Calculated properties

MgSc3Ni2 [P4/mmm], (110) surface, 8.9 Å film
functional: HSE06
remark: doubtful: it includes the strain energy of another functional's geometry
surface energy: 1.2 J m-2

tetragonal ordered Hf0.5Zr0.5TaSi [I4mm], (100) surface plane, 7.6 Å film
functional: PBEsol
surface energy: 2.7 J m-2

BaAg [Pnma], (010) surface, 7.3 Å film
functional: PBEsol
surface energy: 0.5 J m-2

monoclinic Y3Co2Sn3 [C2/m], (010) surface plane, 6.5 Å film
functional: MACE-MPA-0 (machine-learned potential)
surface energy: 1.3 J m-2

rhombohedral Ag6Cu [R-3], (10-11) surface plane, 14.2 Å film
functional: HSE06
remark: doubtful: it includes the strain energy of another functional's geometry
surface energy: 1.0 J m-2

hexagonal Zr3Rh2AuAl3 [P-62m], (10-10) surface plane, 6.3 Å film
functional: WC
remark: doubtful: it includes the strain energy of another functional's geometry
surface energy: 2.3 J m-2

orthorhombic TiNb2Mo3 [Cmm2], (010) surface plane, 11.3 Å film
functional: PBEsol
surface energy: 2.6 J m-2

trigonal In2GaN3 [P-3m1], (10-10) surface plane, 11.1 Å film
functional: r2SCAN
surface energy: 2.1 J m-2